* orthorhombic MoNb2WSe8 (Pmm2, orthorhombic): GFN1-xTB (tight binding) near-Fermi-level density of states (DOS, window half-width ≈ 0.4 eV) 0.598 states/eV per atom
* Ga4TeSeS2, free-standing 2D crystal, εxx = +1.5%, other strain components zero, x ∥ shortest lattice vector: MS2 (remark: doubtful) conduction band minimum below the vacuum level 4.0 eV